monoclinic Mg5CdSe6 [C2/m]; PBEsol (remark: doubtful: a label or description may not fit the structure that was computed); excess enthalpy over a mechanical mixture of P3121 CdSe and P3121 MgSe 10.93 meV per atom